Computed values

Within r2SCAN+rVV10, a surface In atom (bonded to 3 As, and to N of the adsorbate; 0.4 Å below the adsorbate-free surface's top heavy atom) beside intact adsorbed SiMe2(NMe2)2 on bare In$_{0.5}$Ga$_{0.5}$As (110) substrate (coverage 0.69 per nm²) (remark: the alloy is an ordered stand-in) is found to have a shortest In-As bond distance of 2.62 Å, a d$_{max}$(In–As) of 2.67 Å and a length of the In-N bond to the adsorbed species of 2.39 Å.